Calculated properties

With harmonic transition-state theory on RPBE//rev-vdW-DF2, we obtain for the reaction Mo(PhEt)2* → Mo(PhEt)* + PhEt* on Mo(321) precovered with 9.0 NH per nm² (1.67 nm² cell, PhEt: ethylbenzene) (remark: the saddle has no imaginary mode on a rigid slab; the layer rearranges into a higher form than its reference, and a lower one may exist; the search may have missed a lower arrangement of the layer; getting through the layer probably has a higher barrier; may be too fast, as any rise to the separated fragments isn't counted) a log10 of the reaction probability per collision from the gas (300 °C, if the layer doesn't block it) of -31.1.